Within r2SCAN+rVV10, a-SiTe (atomic ratio Si:Te = 41:59) (remark: a learned potential made the glass) is found to have a density of 4.253 g/cc, a Young modulus of 21.9 GPa, a mean number of nearest neighbours of 2.83, a mean bond length ⟨d⟩ of 2.514 angstrom and a formation energy of 0.0338 eV/atom. Within r2SCAN+rVV10, a-Si–Al–O (24.9 at.% Si, 10.2 at.% Al and 65 at.% O) (remark: a learned potential made the glass) is found to have a density of 2.374 g/cc, a Young modulus of 74.1 GPa, an avg. CN of cations of 4.05, a mean bond length ⟨d⟩ of 1.662 angstrom and a formation energy of -3.00 eV/atom. Within r2SCAN+rVV10, a-Si–Ba–B–La–O–N (31.1 at.% Si, 2.2 at.% Ba, 1.9 at.% B, 1.9 at.% La, 49.1 at.% O and 13.9 at.% N) (remark: a learned potential made the glass) is found to have a density of 2.886 g/cc, a Young modulus of 80.9 GPa, an avg. CN of cations of 4.25, a mean bond length ⟨d⟩ of 1.839 angstrom and a formation energy of -2.53 eV/atom. amorphous Al39Ti36Nb25 oxide was studied in r2SCAN+rVV10 (remark: a learned potential made the glass), where its density equals 3.943 g/cc, its Young modulus equals 124 GPa, its avg. CN of cations equals 5.28, its mean bond length ⟨d⟩ equals 1.909 angstrom and its formation energy equals -3.13 eV/atom.